Within ωB97M(2)//PBE0-D3(BJ), gaseous Mn(thd)2 (thd: 2,2,6,6-tetramethyl-3,5-heptanedionato) is found to have an energy of the quartet relative to the sextet of 77.9 kJ/mol.